{"formula": "intermetallic Zr2Au6Zn", "sg": "#12", "xc": "r2SCAN", "single-crystal elastic constant C44 [GPa]": 16.5, "single-crystal elastic constant C55 [GPa]": 60.8, "single-crystal elastic constant C66 [GPa]": 15.4, "single-crystal elastic constant C15 [GPa]": -4.4, "single-crystal elastic constant C25 [GPa]": 15.6, "single-crystal elastic constant C35 [GPa]": -0.1}
{"formula": "Pt2CuGa", "sg": "P4/mmm", "xc": "r2SCAN", "volume per atom [Å^3/atom]": 14.0}
{"formula": "magnesium indium chromium sulfide Mg2InCr3S8", "sg": "#166", "xc": "r2SCAN", "main component Vzz of the EFG tensor at Mg [×10²¹ V/m²]": -0.144, "ηQ(Mg)": 0.00, "size of the Mg NMR quadrupolar coupling CQ [MHz]": 0.695, "maximum magnesium nuclear quadrupole resonance (NQR) frequency [MHz]": 0.208, "main component Vzz of the EFG tensor at In [×10²¹ V/m²]": -2.92, "ηQ(In)": 0.00}
{"formula": "Ti15VO24", "sg": "P1", "xc": "r2SCAN+U", "net magnetic moment μ [μ_B/atom]": 0.00}
{"formula": "intermetallic Ca8PdGa2", "sg": "#12", "xc": "r2SCAN", "main component Vzz of the EFG tensor at Pd [×10²¹ V/m²]": -3.33, "ηQ(Pd)": 0.04, "size of the Pd NMR quadrupolar coupling CQ [MHz]": 53.2, "maximum palladium nuclear quadrupole resonance (NQR) frequency [MHz]": 16.0, "main component Vzz of the EFG tensor at Ga [×10²¹ V/m²]": -4.91, "ηQ(Ga)": 0.49}
{"formula": "Na2SrEuF8", "sg": "I-4m2", "xc": "r2SCAN", "opposite-spin valence band edge below the VBM [eV]": 0.13, "conduction band edge splitting ΔEc between spin channels [eV]": 4.00}
{"formula": "CsNBr", "sg": "#164", "xc": "HSE06", "calculated Eg [eV]": 5.35}
{"formula": "C7H6F2", "sg": "P21/c", "xc": "r2SCAN+rVV10", "average Bader charge of C [e]": 0.13, "average Bader charge of H [e]": 0.08, "average Bader charge of F [e]": -0.68}